First-principles data

DFT-PBEsol predicts that a neutral vacant S site in CaMnOS (space group Cmc21) (32-atom supercell, elemental reference states) (remark: not the ground state) has an energy of formation of 4.0 eV.
DFT (r2SCAN) gives a neutral Ca-on-Zn antisite defect in CaLaZn (space group I4mm) (27-atom supercell, elemental reference states) an energy of formation of 1.5 eV.
hybrid DFT (HSE06) predicts that a neutral Se vacancy (site 2 of 4) in Pb7SnSe8 (space group P-1) (32-atom cell, from the pure elements) (remark: doubtful: it includes the strain energy of another functional's geometry) has an energy of formation of 2.4 eV.
rev-vdW-DF2 gives a neutral vacant Sn site in Ba2SnBi2 (space group P4/mbm) (30-atom supercell, elemental reference states) (remark: doubtful: it includes the strain energy of another functional's geometry) an energy of formation of 0.6 eV.
DFT (r2SCAN) predicts that a neutral vacant Mn site in FrMnF3 (space group Pm-3m) (30-atom supercell, elemental reference states) has an energy of formation of 2.8 eV.
PET-OMat-S (machine-learned potential) gives a neutral Ti-on-La antisite in NaLaTi2O6 (space group R3) (40-atom cell, from the pure elements) an energy of formation of 2.8 eV.
PET-MAD-S 1.6 (machine-learned potential) predicts that a neutral N-on-C antisite defect in Nb2CN (space group P-6m2) (32-atom supercell, elemental reference states) has an energy of formation of -1.4 eV.
DFT-PBEsol gives a neutral vacant Hg site (site 3 of 3) in Cd3Hg3SeTe5 (space group Pmm2) (24-atom supercell, elemental reference states) an energy of formation of 2.0 eV.
mBEEF predicts that a neutral Ta-on-Zr antisite defect in a sheet of Zr2TaS6 (27-atom supercell, elemental reference states) (remark: doubtful: it includes the strain energy of another functional's geometry) has an energy of formation of 2.1 eV.
hybrid DFT (HSE06) gives a neutral native Al interstitial in Ir2CoAl4 (space group R-3m) (28-atom supercell, elemental reference states) (remark: doubtful: it includes the strain energy of another functional's geometry) an energy of formation of -0.6 eV.
optB88-vdW predicts that a neutral Ti-on-Sb antisite defect (next to 6 Ti) in ZrTi3Sb2P2 (space group P3m1) (32-atom supercell, elemental reference states) (remark: doubtful: it includes the strain energy of another functional's geometry) has an energy of formation of 3.4 eV.
DFT (r2SCAN) predicts that a neutral Ba-on-Sr antisite defect in BaSr4Ca4 (space group I4/mmm) (27-atom supercell, elemental reference states) has an energy of formation of 0.1 eV.
DFT-PBEsol gives a neutral vacant Mo site in MoPd5 (space group Cmmm) (molybdenum-rich, 36 atoms/cell) an energy of formation of 1.4 eV.
SevenNet-0 (machine-learned potential) predicts that a neutral vacant Sc site in ScTiO (space group P4/nmm) (24-atom supercell, elemental reference states) has an energy of formation of 1.2 eV.
DFT (r2SCAN) predicts that a neutral Zr-on-Ag antisite in ZrAu6Ag (space group C2/m) (32-atom cell, from the pure elements) has an energy of formation of -1.3 eV.
hybrid DFT (HSE06) gives a neutral In-on-Sb antisite defect in ordered InAs0.5Sb0.5 (space group Pmc21) (32-atom supercell, elemental reference states) (remark: doubtful: it includes the strain energy of another functional's geometry) an energy of formation of 1.9 eV.